WC predicts that CoPt2Ni (P3m1) (-3% biaxial strain in the (0001) plane) has a magnetic moment of 0.77 μ_B/atom.